Calculations on GaBrI2 (C2/m) (at 1.5 GPa) with r2SCAN+D3(BJ) yield an atomic volume of 35.9 A^3/atom.
With PBEsol, we obtain for LaBiO2Te (I4mm, #107) (remark: doubtful) a total (electronic + ionic) dielectric constant of 58.1.
With PBEsol, we obtain for V3Mo3Ge2Si (P-62m, #189) a second-order elastic constant C33 of 292.8 GPa, a second-order elastic constant C44 of 97.16 GPa, a Hill-averaged Poisson ratio of 0.318, a longitudinal sound velocity v_l (polycrystalline) of 6.493 km s⁻¹, a polycrystalline transverse sound velocity of 3.357 km s⁻¹ and a Debye temperature (elastic) of 462.6 K.
With r2SCAN, we obtain for Nb2TaMo3 (P2/m) a ρ of 10.87 g cm⁻³, a ⟨d_NN⟩ of 2.757 Å, an a of 2.814 Å, a b-axis lattice constant of 4.481 Å, a unit-cell parameter c of 7.935 Å and a conventional-cell β of 90.86 degrees.
Calculations on Au2SnGeAs2 (P1) with r2SCAN yield a formation energy from the elements of -0.09 eV/atom.
With AM05, we obtain for TaWMoRu (F-43m, #216) a N(E) within ~0.2 eV of E_F of 0.743 states/eV per atom and a mean Fermi speed of 4.052 10⁵ m/s.
With r2SCAN, we obtain for LuWO4 (P2/c, #13) (at 20 GPa) a longest O–neighbour distance in the first coordination sphere of 2.361 Å and a volumetric strain of -9.243 %.
With optB86b-vdW, we obtain for Cs2CoRhS4 (Imm2, #44) a N(E) within ~0.4 eV of E_F of 0.685 states/eV per atom, a spin polarization near the Fermi level of -22.45 % and a highest spin moment of any atom of 1.082 μB.
Calculations on V2SiO5 (I41/amd, #141) with MACE-MPA-0 (machine-learned potential) yield an atomic volume of 11.6 A^3/atom.
Calculations on LuAuOSe (Cmme) with rev-vdW-DF2 (remark: doubtful: it includes the strain energy of another functional's geometry) yield a formation energy from the elements of -1.92 eV/atom.
With HSE06, we obtain for Al4AsP3 (P3m1) a calculated minimum direct energy gap of 2.815 eV.
Calculations on BaFeSeO6 (P312) with PBEsol+U yield a total magnetic moment per atom of 0.22 μB per atom.